{"compound": "η-AuSn4", "space_group": "Ccce", "system": "+3% uniaxial strain along [010], other dimensions held", "method": "DFT (PBEsol)", "density of electronic states g(E) within roughly 0.2 eV on either side of the Fermi level [states/eV per atom]": 0.451, "stress along the uniaxial loading direction (positive for tension) [GPa]": 2.273}
{"compound": "Al2NiAg3", "space_group": "No. 12", "method": "hybrid DFT (HSE06)", "remark": "doubtful: it relaxed to a cell whose proportions differ from the given one's by over 8%", "density of electronic states g(E) within roughly 0.2 eV on either side of the Fermi level [states/eV per atom]": 0.247}
{"compound": "Cu3In2", "space_group": "No. 164", "system": "cell parameters taken from Ni3In2", "method": "DFT (PBEsol)", "density of electronic states g(E) within roughly 0.2 eV on either side of the Fermi level [states/eV per atom]": 0.228}
{"compound": "CeSF", "space_group": "No. 129", "system": "+1.5% equibiaxial strain in (001)", "method": "PBEsol+SOC", "density of electronic states g(E) within roughly 0.2 eV on either side of the Fermi level [states/eV per atom]": 2.371, "highest spin magnetic moment among all atomic sites [Bohr magnetons]": 0.818, "maximum magnitude of the site-projected orbital moment [Bohr magnetons]": 0.970}
{"compound": "Zr2TiWN4", "space_group": "No. 12", "system": "(100)-plane biaxial strain: -1.5%, cell clamped out of plane", "method": "DFT (r2SCAN)", "density of electronic states g(E) within roughly 0.2 eV on either side of the Fermi level [states/eV per atom]": 0.281, "mean in-plane stress (negative in compression) [GPa]": -10.54}
{"compound": "LaTeSe2O", "space_group": "No. 129", "system": "(001)-plane biaxial strain: +2.25%, cell clamped out of plane", "method": "r2SCAN+rVV10", "density of electronic states g(E) within roughly 0.2 eV on either side of the Fermi level [states/eV per atom]": 0.167}
{"compound": "PdAu6Ga", "space_group": "No. 139", "method": "DFT (LDA)", "density of electronic states g(E) within roughly 0.2 eV on either side of the Fermi level [states/eV per atom]": 0.309}
{"compound": "WLi6", "space_group": "No. 225", "method": "DFT (PBEsol)", "remark": "doubtful: a missing or small moment may come from starting with too little spin, or none", "density of electronic states g(E) within roughly 0.2 eV on either side of the Fermi level [states/eV per atom]": 1.875, "Voigt–Reuss–Hill shear modulus [GPa]": 13.63, "aggregate Young's modulus Y (VRH) [GPa]": 34.56, "elastic constant C11 [GPa]": 36.11, "elastic constant C12 [GPa]": 19.14, "elastic constant C44 [GPa]": 18.73}
{"compound": "ZnLa2C2", "space_group": "No. 139", "method": "OFR2", "density of electronic states g(E) within roughly 0.2 eV on either side of the Fermi level [states/eV per atom]": 0.311}
{"compound": "CdCu4In", "space_group": "No. 216", "method": "DFT (LDA)", "density of electronic states g(E) within roughly 0.2 eV on either side of the Fermi level [states/eV per atom]": 0.399}
{"compound": "Sn2GePb", "space_group": "I-42d", "system": "+1.5% uniaxial strain along [001]", "method": "DFT (PBEsol)", "density of electronic states g(E) within roughly 0.2 eV on either side of the Fermi level [states/eV per atom]": 0.112, "E_strained − E_unstrained [meV/atom]": 0.831, "stress along the uniaxial loading direction (positive for tension) [GPa]": 0.580}
{"compound": "V2CO", "space_group": "P63/mmc", "system": "+3.6% shear strain between [0001] and [1-100]", "method": "DFT (PBEsol)", "density of electronic states g(E) within roughly 0.2 eV on either side of the Fermi level [states/eV per atom]": 0.621, "E_strained − E_unstrained [meV/atom]": 3.536, "stress in shear [GPa]": 3.392}
{"compound": "NpAl3", "space_group": "No. 221", "system": "uniaxially strained by +3% along [110]", "method": "SCAN+rVV10", "remark": "not the ground state", "density of electronic states g(E) within roughly 0.2 eV on either side of the Fermi level [states/eV per atom]": 2.126, "mean Fermi speed [10⁵ m/s]": 1.225, "spin polarisation in the vicinity of the Fermi level [%]": 77.64, "highest spin magnetic moment among all atomic sites [Bohr magnetons]": 3.831, "E_strained − E_unstrained [meV/atom]": 8.140, "stress along the uniaxial loading direction (positive for tension) [GPa]": 4.472, "experimental value": "unstrained NpAl3 (AuCu3 type, Pm-3m): ordered moment 1.2 μB (for Np, neutron diffraction or Mössbauer)"}
{"compound": "PbO2", "space_group": "Fm-3m", "system": "at 4.5 GPa", "method": "GW (G₀W₀@PBEsol)", "density of electronic states g(E) within roughly 0.2 eV on either side of the Fermi level [states/eV per atom]": 0.253, "mean Fermi speed [10⁵ m/s]": 2.266}
{"compound": "Au4AgCuAl2", "space_group": "No. 166", "method": "DFT (r2SCAN)", "density of electronic states g(E) within roughly 0.2 eV on either side of the Fermi level [states/eV per atom]": 0.247}
{"compound": "Pu2Rh2In", "space_group": "No. 127", "method": "DFT (r2SCAN)", "density of electronic states g(E) within roughly 0.2 eV on either side of the Fermi level [states/eV per atom]": 1.230, "spin polarisation in the vicinity of the Fermi level [%]": 65.84, "highest spin magnetic moment among all atomic sites [Bohr magnetons]": 4.672}